{"formula": "tetragonal H1 Li1 O1", "sg": "P4/nmm, tetragonal", "case": "neutral Li interstitial (Li_i), 48-atom cell, from the pure elements", "xc": "r2SCAN+D4", "remark": "doubtful: it includes the strain energy of another functional's geometry", "defect formation enthalpy ΔHf [eV]": 0.98}
{"formula": "cubic YAl4Sn intermetallic", "sg": "F-43m, cubic", "case": "neutral vacant Sn site (Va_Sn), 48-atom cell, from the pure elements", "xc": "hybrid DFT (HSE06)", "remark": "doubtful: it includes the strain energy of another functional's geometry", "defect formation enthalpy ΔHf [eV]": 1.02}
{"formula": "trigonal CsLaPbF6 (cesium lanthanum lead fluoride)", "sg": "P3, trigonal", "case": "neutral H interstitial defect (H_i), 27-atom cell, from the pure elements", "xc": "GAM", "remark": "doubtful: it includes the strain energy of another functional's geometry", "defect formation enthalpy ΔHf [eV]": 2.48}
{"formula": "orthorhombic ordered Ta0.5Nb0.5FeB", "sg": "Amm2, orthorhombic", "case": "neutral vacant Nb site (Va_Nb), 30-atom cell, from the pure elements", "xc": "hybrid DFT (HSE06)", "remark": "doubtful: it includes the strain energy of another functional's geometry", "defect formation enthalpy ΔHf [eV]": 4.21}